crystal; symmetry; method; remark; ΔE_f [eV/atom]
ordered Mg₀.₅Zn₀.₅Br₂; P2/m; PBE+D4; doubtful: it includes the strain energy of another functional's geometry; -1.41